compound  symmetry  functional  result
orthorhombic CuTa5  Cmmm  DFT (r2SCAN)  states at the Fermi level 1.02 per eV per atom
rhombohedral CdCs2P2Rb2  R-3m  r2SCAN+rVV10  bulk modulus 16 GPa